Within DFT-HSE06, KEuBr3 in R-3 is found to have a calculated min. direct gap of 3.30 eV. Within DFT-HSE06, C8H8FNO in Cc is found to have a calculated min. direct gap of 4.54 eV and a calculated electronic band gap Eg with SOC included of 4.02 eV. Within DFT-HSE06, C13H8Cl2O in C2/c is found to have a calculated min. direct gap of 3.77 eV and a calculated electronic band gap Eg with SOC included of 3.74 eV. EuAlH5 in P212121 was studied in DFT-HSE06, where its calculated min. direct gap equals 2.30 eV. Within DFT-HSE06, Tb3FeGaS7 in P63 (remark: 4f levels left out) is found to have a calculated min. direct gap of 2.79 eV. C20H18N8NiS4 in P-1 was studied in DFT-HSE06, where its calculated min. direct gap equals 2.13 eV and its calculated electronic band gap Eg with SOC included equals 2.06 eV. Within DFT-HSE06, NaRhSe2 in P-3m1 is found to have a calculated min. direct gap of 1.80 eV and a calculated electronic band gap Eg with SOC included of 1.54 eV. NH5FeP3O10 in C2/c was studied in DFT-HSE06, where its calculated min. direct gap equals 4.20 eV.